First-principles data

Calculations on ordered Sn0.25Ge1.75C (C2) with r2SCAN yield a density of electronic states g(E) within roughly 0.4 eV on either side of the Fermi level of 0.210 states/eV per atom and a highest Gamma-point phonon wavenumber of the calculated cell of 667.9 cm⁻¹. With PBEsol, we obtain for SrCu2Ga (C2/m) (remark: doubtful) a density of electronic states g(E) within roughly 0.4 eV on either side of the Fermi level of 0.523 states/eV per atom. Calculations on Fe5CoAl3Si3 (Imm2) with PBEsol yield a density of electronic states g(E) within roughly 0.4 eV on either side of the Fermi level of 0.657 states/eV per atom, an isotropic shear modulus μ (Hill approximation) of 140.7 GPa, a Hill Young's modulus EH of 351.7 GPa, a highest Gamma-point phonon wavenumber of the calculated cell of 413.5 cm⁻¹, an enthalpy of mixing ΔH_mix from the Fm-3m end members Co2AlSi and Fe2AlSi of -21.06 meV per atom and a Voigt-Reuss-Hill Poisson ratio ν_VRH of 0.249. With TPSS, we obtain for SrAlO3 (Pm-3m) a density of electronic states g(E) within roughly 0.4 eV on either side of the Fermi level of 0.719 states/eV per atom. Calculations on Mo2IrRh (P4/mmm) with HSE06 yield a density of electronic states g(E) within roughly 0.4 eV on either side of the Fermi level of 0.417 states/eV per atom and an enthalpy of mixing ΔH_mix from the P4/mmm end members MoIr and MoRh of -6.750 meV per atom. With BEEF-vdW, we obtain for RuNiP (F-43m) a density of electronic states g(E) within roughly 0.4 eV on either side of the Fermi level of 0.562 states/eV per atom. Calculations on Si4Ge2SnC (Cm) with r2SCAN yield a density of electronic states g(E) within roughly 0.4 eV on either side of the Fermi level of 0.152 states/eV per atom, a highest Gamma-point phonon wavenumber of the calculated cell of 761.0 cm⁻¹ and an enthalpy of mixing ΔH_mix from the Cm end members Si2GeSn and Si2GeC of 161.4 meV per atom. Calculations on Nb5Mo3C4 (Cm) with optB88-vdW yield a density of electronic states g(E) within roughly 0.4 eV on either side of the Fermi level of 0.456 states/eV per atom. With PBEsol, we obtain for FrPtClF5 (Cm) a density of electronic states g(E) within roughly 0.4 eV on either side of the Fermi level of 0.923 states/eV per atom, an isotropic shear modulus μ (Hill approximation) of 3.10 GPa, a Hill Young's modulus EH of 8.38 GPa, a highest Gamma-point phonon wavenumber of the calculated cell of 601.3 cm⁻¹, a Voigt-Reuss-Hill Poisson ratio ν_VRH of 0.352 and a longitudinal sound velocity vl (polycrystalline) of 1.588 km s⁻¹. With r2SCAN, we obtain for LaZnSi (P-6m2) a density of electronic states g(E) within roughly 0.4 eV on either side of the Fermi level of 0.608 states/eV per atom. With HSE06, we obtain for TaPd2Al (P4/mmm) a density of electronic states g(E) within roughly 0.4 eV on either side of the Fermi level of 0.475 states/eV per atom and a highest Gamma-point phonon wavenumber of the calculated cell of 335.4 cm⁻¹. Calculations on Sm2Rh6BC (Fm-3m) with PBEsol+SOC yield a density of electronic states g(E) within roughly 0.4 eV on either side of the Fermi level of 1.779 states/eV per atom, a largest local magnetic moment (spin contribution) of 5.137 μB, a maximum magnitude of the site-projected orbital moment of 2.159 μB and an enthalpy of mixing ΔH_mix from the Pm-3m end members SmRh3C and SmRh3B of -9.075 meV per atom. With N12, we obtain for Ir4In4AlB (C2/m) a density of electronic states g(E) within roughly 0.4 eV on either side of the Fermi level of 0.348 states/eV per atom. With rVV10, we obtain for Pt3STeSe4 (P1) a density of electronic states g(E) within roughly 0.4 eV on either side of the Fermi level of 0.297 states/eV per atom, an isotropic shear modulus μ (Hill approximation) of 30.68 GPa, a Hill Young's modulus EH of 77.29 GPa, a highest Gamma-point phonon wavenumber of the calculated cell of 261.9 cm⁻¹, an enthalpy of mixing ΔH_mix from the R3 end members Pt3SSe5 and Pt3STe5 of 5.998 meV per atom and a Voigt-Reuss-Hill Poisson ratio ν_VRH of 0.260. With r2SCAN, we obtain for La4ZrPb3O4 (I4mm) a density of electronic states g(E) within roughly 0.4 eV on either side of the Fermi level of 0.345 states/eV per atom. Calculations on Ti6Nb2VZn3 (Cmmm) with PBEsol yield a density of electronic states g(E) within roughly 0.4 eV on either side of the Fermi level of 1.258 states/eV per atom.